isolated Al atom on substrate-free 1T-HfS2 single layer with a cross-layer S vacancy pair on nearest-neighbour top and bottom sites, at the transition state for passing through by r²SCAN+rVV10 (remark: the spin state depends on the k-mesh) => Al magnetic moment (Hirshfeld) 0.35 μB, net spin magnetization 3 μB
one aluminum atom on an unsupported, defect-free monolayer of 1H-WSe2, where it lands by r²SCAN+rVV10 (remark: the spin state depends on the k-mesh) => Al magnetic moment (Hirshfeld) 0.00 μB, net spin magnetization 1 μB
Al/1T-ZrS2 monolayer with one upper-face S monovacancy (one Al atom, no substrate), where it lands from above by r²SCAN+rVV10 (remark: the spin state depends on the k-mesh) => Al magnetic moment (Hirshfeld) 0.41 μB, net spin magnetization 1 μB
Al/1T-TiS2 monolayer with one upper-face S monovacancy (one Al atom, no substrate), where it lands from below by r²SCAN+rVV10 (remark: the spin state depends on the k-mesh) => Al magnetic moment (Hirshfeld) 0.63 μB, net spin magnetization 4.92 μB